With HSE06-D3(BJ)//r2SCAN+rVV10 with a ωB97M-V cluster correction, we obtain for the reaction GeCl4(g) → GeCl3* + Cl* (dissociative adsorption) at two bonded surface atoms (bare Ge and bare Ge) on otherwise hydrogen-covered germanium (110) surface (1.36 nm² simulation cell) (remark: not checked against measurements) a ΔE_ads before reaction (negative if bound) of -0.52 eV and a reaction energy relative to the separated reactants of -2.40 eV.
Calculations on the reaction SnCl2(g) + H* → SnHCl2* (insertion in a surface bond) at a surface Si atom on H-Si(110) surface (computational cell spanning 1.25 nm^2) with RPBE//r2SCAN+rVV10 (remark: not checked against measurements) yield a pre-reaction adsorption energy (negative = energetically favorable) of 0.08 eV and a reaction energy relative to the separated reactants of 0.45 eV.
With rev-vdW-DF2//r2SCAN+rVV10, we obtain for the etch step (*O)3Si(CH3) + H2O(g) → (*O)3Si(OH) + CH4(g) (H2O replacing CH3) on a-SiO2 with Si-CH3 species at an areal density of 4.1 nm⁻² (scission of the 1.85 Å bond at the Si with starting bonds Si-O 1.62, 1.64, 1.67 Å and Si-C 1.85 Å, in-plane cell area 1.45 nm²) (remark: not checked against measurements; one patch of a glass that a learned potential made; one site of one small amorphous model) an energy of adsorption before reaction (negative = favourable) of -0.33 eV.
With HSE06-D3(BJ)//r2SCAN+rVV10 with a ωB97M-V cluster correction, we obtain for the etch step (*Ge)2(*GeH)Si(OH) + H2O(g) → (*Ge)(*GeH)Si(OH)2 + *GeH (H2O breaking the Si-Ge back bond) on H/Si0.5Ge0.5(100)-(2×1) at a coverage of one H on each dimer atom (Si site with initial bond lengths Si-O 1.66 Å and Si-Ge 2.39, 2.39, 2.46 Å, breaking the 2.39 Å bond, 1.22 nm² cell) (remark: not checked against measurements; one random arrangement of the alloy) an energy of adsorption before reaction (negative = favourable) of -0.48 eV and a reaction energy from separated reactants to product of -0.35 eV.
With RPBE//r2SCAN+rVV10, we obtain for the etch step (*N)SiF3 + PF5(g) → *N(PF4) + SiF4(g) (PF5 breaking the last Si-N back bond; once the site has reacted with 2 HF; the site also has a dative bond) on β-Si3N4(0001) with surface densities of 6.0 NH2/nm² and 6.0 NH/nm² (in-plane supercell area: 1.50 nm2) (remark: not checked against measurements; the reference surface relaxed to a lower form) an adsorption energy of the reactant in the initial state, negative when bound of 0.25 eV.
With HSE06-D3(BJ)//r2SCAN+rVV10, we obtain for the reaction SiCl4(g) → SiCl3* + Cl* (dissociative adsorption; SiCl3 goes to the C atom and Cl to the Si atom) at an atom of a step's edge and the lower terrace's nearest (bare Si and bare C) on otherwise hydrogen-terminated 4H-SiC(000-1) surface with steps one bilayer high (2.62 nm² simulation cell) (remark: not checked against measurements) a ΔE_ads before reaction (negative if bound) of -0.59 eV and a reaction energy relative to the separated reactants of -1.76 eV.
With rev-vdW-DF2//r2SCAN+rVV10, we obtain for the etch step *Mg + *OH + HBr(g) → *Mg-Br + H2O(g) (HBr turning OH into H2O; once the site has reacted with 1 HBr) on clean (100) facet of MgO (lateral cell size: 1.41 nm²) (remark: not checked against measurements) an energy of adsorption before reaction (negative = favourable) of -0.64 eV, an energy of reaction for infinitely separated reactants and products of 0.56 eV, an energy of reaction from infinitely separated reactants to surface-bound products prior to desorption of 0.33 eV and a desorption energy of the gas-phase product of 0.23 eV.
Calculations on the etch step *HfCl + *O + HCl(g) → *HfCl-Cl + *O-H (HCl splitting its H-Cl bond; once the site has reacted with 1 HCl) on clean amorphous HfO2 surface (in-plane supercell area: 1.19 nm2) with RPBE//r2SCAN+rVV10 (remark: not checked against measurements; one patch of a glass that a learned potential made) yield an adsorption energy of the reactant in the initial state, negative when bound of 0.05 eV.
With RPBE//r2SCAN+rVV10, we obtain for the reaction ZnEt2 → ZnEt* + Et* (dissociative adsorption) on Ru(0001) with O adatoms occupying one in four hcp hollows in a (2×2) array (1.01 nm² simulation cell) (remark: not checked against measurements; crowded by its periodic images) a ΔE_ads before reaction (negative if bound) of 0.39 eV.
Calculations on the reaction HfCl4 → HfCl3* + Cl* (dissociative adsorption) on unpassivated InP(110) surface (1.47 nm² simulation cell) with ωB97M-V//r2SCAN+rVV10 (remark: not checked against measurements) yield a ΔE_ads before reaction (negative if bound) of -1.58 eV and a reaction energy relative to the separated reactants of -1.16 eV.
Calculations on the reaction O-Hf(NEtMe)3* + H2O → O-Hf(NEtMe)2(OH)* + HNEtMe (co-reactant's ligand exchange; following O-H* + Hf(NEtMe)4 → O-Hf(NEtMe)3* + HNEtMe; the grafted Hf is bonded to one O and two OH of the surface) on hydroxylated α-Al2O3(0001), with 15.3 bridging OH per nm² (1.37 nm² cell) with RPBE//r2SCAN+rVV10 (remark: not checked against measurements) yield a ΔE_ads before reaction (negative if bound) of -0.22 eV, an E_rxn (separated products vs. separated reactants) of -1.46 eV, a reaction energy at the most stable site found, from separated reactants to separated products of -1.44 eV, an E_rxn with the gaseous product still adsorbed, relative to the separated reactants of -1.01 eV and a desorption energy of the gaseous product of -0.46 eV.
Calculations on the etch step *ZrF4 + HF(g) → *ZrF4-F + H (on 1 O) (HF splitting its H-F bond) on fluorinated monoclinic ZrO2(-111), with 18.0 F per nm² (at a site with one Zr that starts bonded to O at 1.97, O at 1.99, O at 2.24, F at 2.02, F at 2.07, F at 2.16 and F at 2.36 Å, 1.33 nm² cell) with RPBE//r2SCAN+rVV10 (remark: not checked against measurements; the surface is metastable, as it has a lower form) yield an energy of adsorption before reaction (negative = favourable) of -0.01 eV.
Calculations on the etch step HCl(g) → Cl (on 4 Cu) + H (on 2 Cu) (HCl breaking its H-Cl bond) on bare Cu(100) (1.01 nm² cell) with rev-vdW-DF2//r2SCAN+rVV10 (remark: not checked against measurements) yield an adsorption energy of the reactant in the initial state, negative when bound of -0.19 eV and a reaction energy from the separated reactants to the product of -1.35 eV.
Calculations on the ligand transfer Cl* + H(Me2amd) → Me2amd* + HCl (Me2amd = N,N'-dimethylacetamidinate), which hands Me2amd to a top Cu atom (originally bonded to 3 Cl) on CuCl(110) (1.60 nm² cell) with rev-vdW-DF2//r2SCAN+rVV10 (remark: not checked against measurements; the whole slab distorted, so it may not be the real surface) yield an adsorption energy of the reactant in the initial state, negative when bound of -1.28 eV, an energy change from the separated reactants to the products as adsorbed, desorption not included of -0.05 eV and an energy change of reaction at infinite separation of reactants and products, using the lowest-energy form of the surface found of -0.09 eV.
With HSE06-D3(BJ)//r2SCAN+rVV10, we obtain for the reaction NH3(g) + CH3* → NH2* + CH4(g) (exchange with a surface group; the molecule's H atom bonds to the surface group's C atom, and the rest of the molecule stays on the surface) at a surface Ga atom on H/In0.25Ga0.75N(0001), with the reaction site excluded from the H coverage (H coverage of 3/4 monolayer, adjacent Ga-H group, surface supercell of 1.11 nm²) (remark: not checked against measurements; one random arrangement of the alloy) a ΔE_ads before reaction (negative if bound) of -1.78 eV, an E_rxn (separated products vs. separated reactants) of -0.34 eV, an E_rxn with the gaseous product still adsorbed, relative to the separated reactants of -0.66 eV and a desorption energy of the gaseous product of 0.32 eV.
With ωB97M-V//r2SCAN+rVV10, we obtain for the reaction NH3(g) → NH2* + H* (dissociative adsorption; NH2 goes to the Al adatom and H to the N rest atom) at an adatom and the nearest rest atom (bare Al and bare N) on clean Al-adatom AlN(000-1)-(2×2) surface (1.00 nm² simulation cell) (remark: not checked against measurements) a ΔE_ads before reaction (negative if bound) of -1.90 eV and a reaction energy relative to the separated reactants of -3.27 eV.
With r2SCAN+rVV10, we obtain for the reaction O-H* + InMe2(dmp) → O-InMe(dmp)* + CH4 (first ligand exchange; dmp = 3-dimethylaminopropyl) on hydroxylated β-Ga2O3(010) with 5.8 terminal and 5.8 bridging OH/nm² (1.37 nm² simulation cell) (remark: not checked against measurements) a ΔE_ads before reaction (negative if bound) of -0.95 eV and a reaction energy at the most stable site found, from separated reactants to separated products of -1.79 eV.